In2NAs (P3m1), (11-20) surface, 7.7 Å film by PET-OMat-S (machine-learned potential) → surface energy 0.21 J/m2
MgSiN₂ (magnesium silicon nitride) (P3m1), (112̄0) slab, 9.3 Å thick layer by r2SCAN (remark: doubtful: it includes the strain energy of another functional's geometry) → surface energy 0.99 J/m2
Ge₄Si₃C (112̄0) (P3m1), 3.8 Å thick layer by PBE → surface energy 0.62 J/m2
rutile titania (110) (P4₂/mnm), 12.9 Å thick layer by PBEsol (remark: doubtful: it includes the strain energy of another functional's geometry) → surface energy 0.50 J/m2; vs lab value: TiO2 (rutile, P42/mnm): mean surface energy 2.2 J/m² (calorimetry)
B20 chromium monosilicide (001), 9.1 Å thick layer by r2SCAN (remark: doubtful: it includes the strain energy of another functional's geometry) → surface energy 2.27 J/m2
MoNbN₂ (112̄0) (P3m1), 7.3 Å thick layer by PBE → surface energy 2.47 J/m2
ordered Zr₀.₅Ti₀.₅N (112̄0) (P6̄m2), 6.2 Å thick layer by PET-OMat-S (machine-learned potential) → surface energy 2.02 J/m2
dhcp palladium (101̄0) (P6₃/mmc), 7.1 Å thick layer by PBE (remark: doubtful: it includes the strain energy of another functional's geometry) → surface energy 1.51 J/m2; vs lab value: Pd (fcc, Fm-3m): mean surface energy 2.1 J/m²
CoZn (P6/mmm), (10-10) surface, 7.1 Å film by revPBE (remark: doubtful: it includes the strain energy of another functional's geometry) → surface energy 1.45 J/m2
Al₃Lu (0001) (P6₃/mmc), 9.2 Å thick layer by LDA (remark: doubtful: it includes the strain energy of another functional's geometry) → surface energy 1.46 J/m2
Fe2P-type Pt2Ge (P-62m), (10-10) surface, 11.9 Å film by r2SCAN (remark: doubtful: it includes the strain energy of another functional's geometry) → surface energy 1.43 J/m2
TiHf₂N₃ (010) (Immm), 8.9 Å thick layer by r2SCAN+rVV10 (remark: doubtful: it includes the strain energy of another functional's geometry) → surface energy 2.00 J/m2